First-principles data

Formula; Space group; Theory; Remark; Total magnetic moment per atom [μB/atom]
Pt4BeZn3; P4/mmm; r2SCAN; -; 0.00
Pa2Sc6C7; C2/m; r2SCAN; the magnetic order is undecided; 0.01